First-principles data

r²SCAN predicts that tetragonal Ti4NbRh3 [P4/mmm, no. 123] has a wavelength (dip in reflectance) of 480 nm and a reflectance (dip in reflectance) of 47 %. r²SCAN gives rhombohedral Fe3InSnS2 [R-3m, no. 166] a wavelength (dip in reflectance) of 490 nm and a reflectance (dip in reflectance) of 40 %. r²SCAN gives orthorhombic Sc3PtN [Pnma, no. 62] a wavelength (dip in reflectance) of 580 nm and a reflectance (dip in reflectance) of 31 %. r2SCAN+rVV10 predicts that monoclinic Ag2As2Se5 [C2/m, no. 12] has a wavelength (dip in reflectance) of 470 nm and a reflectance (dip in reflectance) of 25 %. r²SCAN gives DyMnGe [Pnma] a wavelength (dip in reflectance) of 620 nm and a reflectance (dip in reflectance) of 42 %. r²SCAN predicts that La2Ni3CuSb4 [P-4m2] has a wavelength (dip in reflectance) of 390 nm and a reflectance (dip in reflectance) of 42 %. r2SCAN+rVV10 predicts that LaYSe2 [R-3m] has a wavelength (dip in reflectance) of 400 nm and a reflectance (dip in reflectance) of 7 %. r²SCAN predicts that tetragonal BaZnP2 [I4/mmm, no. 139] has a wavelength (dip in reflectance) of 590 nm and a reflectance (dip in reflectance) of 19 %. r²SCAN gives rhombohedral WGa12Al6 [R-3, no. 148] a wavelength (dip in reflectance) of 420 nm and a reflectance (dip in reflectance) of 69 %. r²SCAN predicts that hexagonal CaPtIn [P-62m, no. 189] has a wavelength (dip in reflectance) of 430 nm and a reflectance (dip in reflectance) of 40 %. r²SCAN predicts that tetragonal Cu15Al4Ge [P4/mmm, no. 123] has a wavelength (dip in reflectance) of 440 nm and a reflectance (dip in reflectance) of 48 %. r²SCAN gives tetragonal Ru2GaP [P4/mmm, no. 123] a wavelength (dip in reflectance) of 700 nm and a reflectance (dip in reflectance) of 41 %.